Calculated properties

N12 gives ZrAu [P4/mmm] (on the lattice of TiAu) a DOS within ~0.2 eV of E_F of 0.757 states/eV per atom, an average electron speed at the Fermi level of 6.601 10⁵ m/s, a direction-averaged Drude plasma frequency of 7.904 eV, an intraband plasma frequency ω_p (E ∥ ab) of 8.284 eV, a c-axis Drude plasma frequency of 7.082 eV and a mean ρ_0 × λ over crystal directions of 5.855 10⁻¹⁶ Ω m².

HSE06 gives rhombohedral Cu₄PdY [R3m] (on the lattice of YPdAu4) a DOS within ~0.2 eV of E_F of 0.420 states/eV per atom.

LDA predicts that monoclinic Ag₃InSr₂ [Cm] (at 2 GPa) has a DOS within ~0.2 eV of E_F of 0.588 states/eV per atom.

LDA gives trigonal IrMoO₆Ru [P3m1] (+0.5% biaxial strain in the (0001) plane) a DOS within ~0.2 eV of E_F of 0.309 states/eV per atom, a spin polarisation near the Fermi level of -12.57 % and a largest local spin magnetic moment μ_spin of 1.494 Bohr magnetons.

MGGAC predicts that monoclinic Co₂FeNiZr₂ [C2/m] (on the lattice of Zr2Co2NiPd) has a DOS within ~0.2 eV of E_F of 0.866 states/eV per atom, a spin polarisation near the Fermi level of -12.48 % and a largest local spin magnetic moment μ_spin of 2.721 Bohr magnetons.

PBEsol gives orthorhombic Fe₃Ga [Immm] (+2% uniaxial strain along [010]) a DOS within ~0.2 eV of E_F of 0.769 states/eV per atom, an average electron speed at the Fermi level of 2.970 10⁵ m/s, a spin polarisation near the Fermi level of -21.50 %, a largest local spin magnetic moment μ_spin of 2.276 Bohr magnetons, an E_strain of 1.844 meV atom⁻¹ and a uniaxial tensile stress (negative in compression) of 2.857 GPa. As measured, unstrained Fe3Ga (Fm-3m) has an ordered moment of 2.18 μB (for Fe, 298 K, site D).

r2SCAN gives monoclinic AgAu₂Cu₂ [C2/c] (+1.5% biaxial strain in the (001) plane, other dimensions held) a DOS within ~0.2 eV of E_F of 0.270 states/eV per atom, an E_strain of 6.359 meV atom⁻¹ and a half-trace of the in-plane stress tensor (compression negative) of 4.229 GPa.

vdW-DF3-opt2 gives Ta2V2WMo [P4mm] a DOS within ~0.2 eV of E_F of 1.060 states/eV per atom.